Simulation summary

We ran r2SCAN with HSE06 band edges on Ir vacancy in IrAs3 in Im-3 (remark: further charges may be stable) and found that its ZPL (e⁻ capture at q = -2) is 0.58 eV, its lattice relaxation energy for electron capture by the -2 charge state is 0.06 eV, its peak emission energy E_em for electron capture at charge -2 (if radiative) is 0.52 eV and its luminescence band width at 300 K for capture of an electron by the defect with charge -2 is 0.13 eV.
We ran r2SCAN+rVV10 with HSE06 band edges on an interstitial H atom (Hᵢ) in indium gallium fluoride In₂GaF₅ in #15 (defect formation energy minimized over growth conditions) and found that its defect formation energy with E_F halfway between the VBM and CBM is 1.47 eV.
When a neutral vacancy on the F sublattice (VF) in Na₅Tb₄Si₄O₁₆F in #82 (F-rich growth conditions) is calculated with r²SCAN, the formation energy before geometry optimization is 6.77 eV and the ΔM_tot (excluding 4f moments) is 1 μB.
When a random alloy of MgGe0.625Si0.375As2 in I-42d is calculated with HSE, the theoretical E_gap is 1.8 eV.
We ran HSE on a complex of a substitutional C atom and an interstitial F atom (C(Ge)–Fᵢ) in alpha-Ge and found that its total magnetization for charge state q = +1 is 0 μB and its total magnetization for charge state q = -1 is 0 μB.
We ran r²SCAN on the (001) surface plane of lanthanum copper molybdenum oxide La₄Cu₃MoO₁₂ in #11 (terminated by O over La₂MoO₅, from the bulk band edges) and found that its electron affinity χ is 4.3 eV.
We ran r2SCAN+rVV10 with HSE06 band edges on antisite Se on the Hg sublattice (SeHg) in magnesium mercury selenide Mg₃HgSe₄ in #215 (remark: further charges may be stable) and found that its (2+/+) double donor level above the valence band is 0.44 eV, its (2+/+) double donor level below the conduction band is 1.89 eV, its (+/0) donor level above the valence band is 0.80 eV, its (+/0) donor level below the conduction band is 1.53 eV, its (0/2−) transition level above the valence band is 2.03 eV and its (0/2−) transition level below the conduction band is 0.30 eV.
We ran HSE on the Si self-interstitial (Siᵢ) in X1-Y₂SiO₅ and found that its (3−/4−) transition level above the valence band is 5.93 eV and its (3−/4−) transition level below the conduction band is 0.58 eV.